Task: estimate the r2SCAN+rVV10 result for BiAsSe (Pnma) (at 300 K).
Answer: median group velocity of heat-carrying phonons along the direction of highest thermal conductivity 1.4 km s⁻¹ and median τph (heat carriers, highest-κ direction) 9.6 ps

Task: estimate the r2SCAN result for monoclinic CrKS4Sn (Pm) (at T = 600 K).
Answer: median group velocity of heat-carrying phonons along the direction of highest thermal conductivity 2.4 km s⁻¹ and median τph (heat carriers, highest-κ direction) 2.5 ps

Q: What does r2SCAN give for monoclinic AuO4P (C2/c) (at T = 600 K)?
A: The median group velocity of heat-carrying phonons along the direction of highest thermal conductivity is 2.3 km s⁻¹ and the median τph (heat carriers, highest-κ direction) is 13 ps.

Task: estimate the r2SCAN result for Na2TiO3 (C2/c) (at 600 K).
Answer: median group velocity of heat-carrying phonons along the direction of highest thermal conductivity 3.1 km s⁻¹ and median τph (heat carriers, highest-κ direction) 2.7 ps

Task: estimate the r2SCAN result for orthorhombic Ge3SiTi2 (Pmma) (at T = 600 K).
Answer: median vg of heat-carrying phonons along the direction of lowest κ 2.7 km s⁻¹ and median τ of heat-carrying phonons along the direction of lowest κ 11 ps

Q: What does r2SCAN give for ThFeAsN (P4/nmm) (at 300 K)?
A: The median group velocity of heat-carrying phonons along the direction of highest thermal conductivity is 1.8 km s⁻¹ and the median τph (heat carriers, highest-κ direction) is 24 ps.

Task: estimate the r2SCAN result for monoclinic Co2MnSe4 (C2/m) (at T = 300 K).
Answer: median vg of heat-carrying phonons along the direction of lowest κ 1.1 km s⁻¹ and median τ of heat-carrying phonons along the direction of lowest κ 6.7 ps

Q: What does r2SCAN give for orthorhombic AlMoO7V (Pnma) (at T = 600 K)?
A: The median vg of heat-carrying phonons along the direction of lowest κ is 1.5 km s⁻¹ and the median τ of heat-carrying phonons along the direction of lowest κ is 0.91 ps.